DFT results

Task: estimate the r²SCAN result for tetragonal Cr-Fe-Pt compound CrFePt₂ in P4/mmm.
Answer: formation energy -0.39 eV/atom

Task: estimate the r²SCAN+rVV10 result for hexagonal CdSHBr(11-23) surface in P6₃mc.
Answer: surface energy 0.34 J/m2

Task: estimate the r²SCAN result for tetragonal hafnium ruthenium silicide (HfRu₂Si₂) in I4/mmm.
Answer: formation energy -0.78 eV/atom

Q: What does r²SCAN+rVV10 give for monoclinic Ti₂Te₃S in Pm?
A: The bulk modulus is 29 GPa.